Simulation summary

According to r²SCAN linear response, mean field, CsCoFeO4 (space group I-4) (transition: Curie) has a mean-field Curie temperature by linear response of 2416 K.
According to PBEsol, harmonic, NaBaSb (space group P-62m) has a lowest optical phonon at Γ (negative if imaginary) by PBEsol of 66 cm⁻¹, a highest phonon at Γ without the LO shift by PBEsol of 177 cm⁻¹, a lowest phonon among the waves that double the cell (negative if imaginary) by PBEsol of 35 cm⁻¹, a most imaginary phonon (negative, or 0 if there is none) by PBEsol of 0 cm⁻¹, a top of the phonon spectrum by PBEsol of 180 cm⁻¹ and a mean phonon frequency by PBEsol of 101 cm⁻¹.
According to r2SCAN, Ni4CoO4(PO4) (space group I-4m2) has a largest atomic moment of 2.59 μB and a magnetisation of 0.34 T.
At the r²SCAN+U level, Co2O3 (space group Fddd) shows a density of 6.00 g/cm³. In experiments on Co2O3 (phase not stated), the density is 5.18 g/cm³ (288 to 298 K).
At the r²SCAN+rVV10 level, KVCl3 (space group Pnma) shows a net moment of 0.0 μB per atom.
According to the learned potential PET-MAD (on structures that it relaxed and DFT didn't), Na2CrO4 (space group Fd-3m) (ion: Na, by: vacancy) has a migration barrier for Na by vacancies, by a learned potential of 0.31 eV and a migration barrier for Na by vacancies in all three directions, by a learned potential of 0.31 eV.
According to r²SCAN+U+rVV10, LuTiO3 perovskite has a largest atomic moment of 0.68 μB, a magnetisation of 0.21 T and a lead of parallel spins over the best other order of 4 meV per magnetic atom.
According to r2SCAN, TiCoSi (space group Pnma) has a net moment of 0.3 μB per atom.